| compound | functional | result |
|---|---|---|
| cubic cobalt monosilicide (100) deposited on cubic zinc gallate (100) | r²SCAN+rVV10 | closest atomic contact across the interface 1.68 Å; interface dipole -1.11 eV |
| Im-3m Nb(111) on C2/c Lu2SiO5(11-1) | r²SCAN+rVV10 | closest atomic contact across the interface 2.10 Å; interface dipole 1.17 eV |
| cubic LaRu$_2$(110) deposited on cubic silicon(110), coincidence cell 2 | r²SCAN+rVV10 | closest atomic contact across the interface 2.29 Å; interface dipole -1.88 eV |
| trigonal zirconium disulfide (0001) deposited on cubic silicon(111), coincidence cell 3 | r²SCAN+rVV10 | closest atomic contact across the interface 2.22 Å |
| I41md TaP(101) on I41/amd LuPO4(100) | r²SCAN+rVV10 | closest atomic contact across the interface 2.17 Å; interface dipole 0.516 eV |
| Pm-3m ScAl3(111) on I-42m Ag2BaGeS4(001) | r²SCAN+rVV10 | closest atomic contact across the interface 2.29 Å; interface dipole -0.358 eV |
| P63/mmc Pt2B(0001) on Fm-3m MgO(100), fit 2 | r²SCAN+rVV10 | closest atomic contact across the interface 2.44 Å; interface dipole 1.70 eV |
| Fm-3m TiC(100) on Pnma Sr3SiO(010) | r²SCAN+rVV10 | closest atomic contact across the interface 1.98 Å; interface dipole 2.22 eV |
| cubic silicon(110) deposited on cubic copper niobium sulfide (110), coincidence cell 2 | r²SCAN+rVV10 | closest atomic contact across the interface 2.29 Å |
| face-centered cubic silver(111) deposited on orthorhombic CaNb$_2$O$_4$(010) | r²SCAN+rVV10 | closest atomic contact across the interface 3.20 Å; interface dipole 2.22 eV |
| normal spinel magnesium indium sulfide (100) deposited on rhombohedral perovskite praseodymium aluminate (01$\bar{1}$2) | r²SCAN+rVV10 | closest atomic contact across the interface 1.95 Å |
| hexagonal terbium(0001) deposited on rhombohedral Ba$_3$Nb$_2$O$_8$(01$\bar{1}$5), coincidence cell 2 | r²SCAN+rVV10 | closest atomic contact across the interface 2.19 Å; interface dipole 1.04 eV |
| tetragonal CoGa$_3$(100) deposited on cubic SrHg(100), coincidence cell 2 | r²SCAN+rVV10 | closest atomic contact across the interface 2.97 Å |
| face-centered cubic silver(100) deposited on orthorhombic ruthenium diphosphide (101) | r²SCAN+rVV10 | closest atomic contact across the interface 2.48 Å; interface dipole -0.692 eV |
| I41/a CaWO4(001) on I-4 Cu2ZnSnS4(100) | r²SCAN+rVV10 | closest atomic contact across the interface 1.96 Å |
| P63/mmc NiSb(10-10) on P42/nmc HfO2(001) | r²SCAN+rVV10 | closest atomic contact across the interface 2.74 Å; interface dipole -0.543 eV |